Task: estimate the r2SCAN+rVV10 result for As6 Na2 Si7 (space group P2_1/m).
Answer: volume 23 Å³ per atom

Task: estimate the r²SCAN result for Co3 Si6 V1 (space group P-4c2).
Answer: volume 12 Å³ per atom